Formula, Space group, Theory, "Fröhlich polaron coupling constant (electron or hole, whichever is larger)"
SrO, "P63/mmc, hexagonal", "PBEsol's bands and phonons, by Fröhlich's formula", 5.6